DFT results

Ga3AsSb2 (I-4m2), +3% biaxial strain in the (001) plane, other dimensions held by PBEsol -> average distance from each atom to its closest neighbor 2.619 Å, shortest Ga nearest-neighbour distance 2.564 Å, maximum distance from Ga to its first-shell neighbors 2.673 Å